Calculated properties

Lu5Ir3 in P63/mcm; r2SCAN+rVV10; ρ 14.18 g cm⁻³; energy relative to competing phases 36 meV atom⁻¹; atomisation energy per atom 6.59 eV per atom; N(E_F) 0.46 per eV per atom
SrBeSi in P63/mmc; DFT-r2SCAN; ρ(300 K) for 8 nm × 8 nm wire from r2SCAN 71.8 μΩ cm
RhBO3 in R-3c, temperature: 300, grain: 20; DFT-PBEsol; κ_L in the highest-conductivity direction (BTE, PBEsol, 300 K) 63.53 W/mK; directionally averaged isotopically pure lattice thermal conductivity κ_lat at 300 K from the Boltzmann transport equation with the PBEsol functional 61.04 W/mK; relative contribution of four-phonon processes to the scattering of heat-carrying modes at 300 K, from the Boltzmann transport equation with the PBEsol functional 3 %; MFP above which phonons contribute half of κ_L at 300 K from the Boltzmann transport equation with PBEsol 164.4 nm
Rb2PdI2Br4 in I4/mmm; DFT-r2SCAN; electronic contribution to the dielectric constant 9.97